Task: estimate the rev-vdW-DF2//r²SCAN+rVV10 result for the reaction Si-H* + Al(NMe2)3 → Si-Al(NMe2)2* + HNMe2 (ligand exchange on a hydrogen-ended surface) on hydrogen-passivated Si(100)-2×1 surface with one H bonded to each dimer Si atom (1.18 nm² surface cell) (remark: not checked against measurements).
Answer: activation energy E$_{a}$ measured from the adsorbed state 0.70 eV, TS energy relative to isolated reactants 0.04 eV, reverse activation energy relative to the adsorbed products 1.42 eV and overall activation energy (maximum energy increase from any state to any later state, including desorption) 1.33 eV

Q: What does DD-RSH-CAM give for S substituting for O in MgO$_{2}$Zn in Pmc2$_{1}$ (ordered alloy, Wyckoff position 2a, neighbors: 2 Mg + 2 Zn, mean distance 1.98 Å) (remark: a further charge may be stable)?
A: The most positive stable charge state is 4 e and the lowest value of q among the stable charge states is 0.00 e.